Calculated properties

With transition-state theory on optB88-vdW//r2SCAN+rVV10, we obtain for the reaction O-H* + SiH2(NEt2)2 → O-SiH(NEt2)2* + H2 (SiH2(NEt2)2 = bis(diethylamino)silane) on methylated amorphous SiO$_{2}$ with 2.8 Si-CH$_{3}$/nm² and 1.4 OH/nm² (model of SiOCH) (1.45 nm² cell, gas at 10 Pa) (remark: r2SCAN+rVV10 missed its lab check on sticking probabilities; one patch of a glass that a learned potential made; the slab may have a lower form; with estimated vibrations) a log₁₀ of the net reaction rate per surface site (s⁻¹) at 150 °C, side reactions ignored of -7.0, a log₁₀ of the net reaction rate per surface site (s⁻¹) at 250 °C, side reactions ignored of -6.3, a log₁₀ of the net reaction rate per surface site (s⁻¹) at 350 °C, side reactions ignored of -5.8 and a log₁₀ of the net reaction rate per surface site (s⁻¹) at 450 °C, side reactions ignored of -5.5.